Computed values

## RbBaAs (P-62m)
DFT (r2SCAN) results
c13: 13.65 GPa
c33: 46.39 GPa
c44: 8.83 GPa
Poisson's ratio (Voigt–Reuss–Hill average): 0.377
aggregate compressional wave velocity V_P: 2.766 km/s
aggregate shear-wave velocity V_S: 1.230 km/s

## CaAl2Te4 (I422)
DFT-PBEsol results
c13: 17.36 GPa
c33: 86.12 GPa
c44: 20.95 GPa
Poisson's ratio (Voigt–Reuss–Hill average): 0.274

## InGaAl5Sb7 (R3m)
DFT (r2SCAN) results
c13: 27.12 GPa
c33: 106.9 GPa
c44: 27.36 GPa
Poisson's ratio (Voigt–Reuss–Hill average): 0.257
hardness (Vickers, empirical estimate): 4.679 GPa
aggregate compressional wave velocity V_P: 4.533 km/s

## TiCo3B2 (P6/mmm)
DFT-PBEsol results
c13: 221.0 GPa
c33: 385.3 GPa
c44: 182.0 GPa
largest local magnetic moment (spin contribution): 0.146 μB
Poisson's ratio (Voigt–Reuss–Hill average): 0.270
aggregate compressional wave velocity V_P: 8.038 km/s

## InGaB2N4 (P3m1)
DFT-PBEsol results
c13: 109.7 GPa
c33: 631.9 GPa
c44: 72.86 GPa
median ħω of optical transitions: 6.869 eV
Poisson's ratio (Voigt–Reuss–Hill average): 0.357
hardness (Vickers, empirical estimate): 10.23 GPa

## InAl4P2As3 (I-4m2)
DFT (r2SCAN) results
c13: 57.79 GPa
c33: 115.2 GPa
c44: 54.78 GPa
Poisson's ratio (Voigt–Reuss–Hill average): 0.266
hardness (Vickers, empirical estimate): 6.492 GPa
aggregate compressional wave velocity V_P: 6.040 km/s

## PtAs (P6_3/mmc)
DFT-PBEsol results
c13: 121.6 GPa
c33: 323.9 GPa
c44: 13.20 GPa
Poisson's ratio (Voigt–Reuss–Hill average): 0.422

## TaPd (P4/mmm)
HSE12s results
c13: 151.6 GPa
c33: 365.4 GPa
c44: 118.6 GPa
Poisson's ratio (Voigt–Reuss–Hill average): 0.351
aggregate compressional wave velocity V_P: 4.637 km/s
aggregate shear-wave velocity V_S: 2.222 km/s

## LaNi2O4 (I4_1/a)
DFT-PBEsol results
c13: 133.2 GPa
c33: 383.6 GPa
c44: 56.13 GPa
largest local magnetic moment (spin contribution): 0.399 μB
Poisson's ratio (Voigt–Reuss–Hill average): 0.368
aggregate compressional wave velocity V_P: 5.956 km/s

## NbAg2 (P6/mmm), lattice fixed to that of NbCu2
DFT (r2SCAN) results
c13: 240.3 GPa
c33: 724.4 GPa
c44: 97.51 GPa
Poisson's ratio (Voigt–Reuss–Hill average): 0.341
aggregate compressional wave velocity V_P: 7.040 km/s
aggregate shear-wave velocity V_S: 3.460 km/s

## TlGa2 (I4/mmm)
DFT-PBEsol results
c13: 44.23 GPa
c33: 55.51 GPa
c44: 9.58 GPa
Poisson's ratio (Voigt–Reuss–Hill average): 0.442

## MoPt3 (R-3m)
DFT (r2SCAN) results
c13: 166.4 GPa
c33: 447.9 GPa
c44: 69.66 GPa
Poisson's ratio (Voigt–Reuss–Hill average): 0.361
aggregate compressional wave velocity V_P: 4.534 km/s
aggregate shear-wave velocity V_S: 2.117 km/s

## Mn2Rh3Ge (P6_3/mmc)
DFT-PBEsol results
remark: not the ground state
c13: 125.4 GPa
c33: 322.5 GPa
c44: 36.97 GPa
largest local magnetic moment (spin contribution): 3.943 μB
Poisson's ratio (Voigt–Reuss–Hill average): 0.352
aggregate compressional wave velocity V_P: 5.287 km/s

## ordered Mg0.5Cd0.5Te (P-4m2)
DFT (r2SCAN) results
c13: 33.58 GPa
c33: 49.38 GPa
c44: 19.58 GPa
Poisson's ratio (Voigt–Reuss–Hill average): 0.341
aggregate compressional wave velocity V_P: 3.498 km/s
aggregate shear-wave velocity V_S: 1.716 km/s

## K2InBiI6 (R3)
DFT-PBEsol results
c13: 11.51 GPa
c33: 14.40 GPa
c44: 7.28 GPa
Poisson's ratio (Voigt–Reuss–Hill average): 0.360
aggregate compressional wave velocity V_P: 2.120 km/s
aggregate shear-wave velocity V_S: 0.992 km/s

## Ni4Pd3 (I4/mmm)
DFT (r2SCAN) results
c13: 175.5 GPa
c33: 232.1 GPa
c44: 115.9 GPa
largest local magnetic moment (spin contribution): 0.892 μB
Poisson's ratio (Voigt–Reuss–Hill average): 0.333
aggregate compressional wave velocity V_P: 5.307 km/s

## TaPd2Ni (I4/mmm)
hybrid DFT (HSE06) results
c13: 176.0 GPa
c33: 355.6 GPa
c44: 118.5 GPa
Poisson's ratio (Voigt–Reuss–Hill average): 0.313
aggregate compressional wave velocity V_P: 5.262 km/s
aggregate shear-wave velocity V_S: 2.744 km/s

## PtRu (R-3m)
DFT (r2SCAN) results
c13: 179.7 GPa
c33: 564.3 GPa
c44: 163.9 GPa
Poisson's ratio (Voigt–Reuss–Hill average): 0.287
aggregate compressional wave velocity V_P: 5.463 km/s
aggregate shear-wave velocity V_S: 2.986 km/s

## ZnTaNi2 (P4/mmm)
DFT-PBEsol results
c13: 168.6 GPa
c33: 234.4 GPa
c44: 125.8 GPa
Poisson's ratio (Voigt–Reuss–Hill average): 0.332
aggregate compressional wave velocity V_P: 4.960 km/s
aggregate shear-wave velocity V_S: 2.487 km/s

## MgCdZn4Se6 (P3m1)
DFT-PBEsol results
c13: 37.64 GPa
c33: 109.8 GPa
c44: 17.39 GPa
Poisson's ratio (Voigt–Reuss–Hill average): 0.335
aggregate compressional wave velocity V_P: 4.166 km/s
aggregate shear-wave velocity V_S: 2.074 km/s

## Ba4PbO5 (I4/m)
DFT-PBEsol results
c13: 50.63 GPa
c33: 141.6 GPa
c44: 33.15 GPa
Poisson's ratio (Voigt–Reuss–Hill average): 0.299
aggregate compressional wave velocity V_P: 4.354 km/s
aggregate shear-wave velocity V_S: 2.332 km/s

## TaCoNi2 (P4/mmm)
DFT-PBEsol results
c13: 183.2 GPa
c33: 393.6 GPa
c44: 150.9 GPa
Poisson's ratio (Voigt–Reuss–Hill average): 0.285
aggregate compressional wave velocity V_P: 5.809 km/s
aggregate shear-wave velocity V_S: 3.183 km/s

## Ti2InGa (P4/mmm)
vdW-DF2 results
c13: 57.60 GPa
c33: 142.2 GPa
c44: 60.19 GPa
Poisson's ratio (Voigt–Reuss–Hill average): 0.271
aggregate compressional wave velocity V_P: 4.891 km/s
aggregate shear-wave velocity V_S: 2.740 km/s

## HfPdCu (I4mm)
hybrid DFT (HSE06) results
c13: 103.9 GPa
c33: 293.8 GPa
c44: 66.10 GPa
Poisson's ratio (Voigt–Reuss–Hill average): 0.312
aggregate compressional wave velocity V_P: 4.510 km/s
aggregate shear-wave velocity V_S: 2.359 km/s